TiCl4 adsorbate on a fluorinated wurtzite-type ZnO(10-10) slab, 11.9 F atoms/nm², associative (non-dissociative) adsorption at 0.75 nm⁻²; r2SCAN+rVV10 (remark: partly dissociated, with a bond stretched by over 18%; the surface is metastable, as it has a lower form; at best metastable, as a reacted form is lower in r2SCAN+rVV10; a bond of the surface opens); shortest Cl-Zn bond length between adsorbate and surface: 2.36 angstrom; shortest Ti-F bond length between adsorbate and surface: 2.02 angstrom; shortest Ti-O bond length between adsorbate and surface: 1.91 angstrom; largest change in titanium-chlorine bond length on adsorption: 0.565 angstrom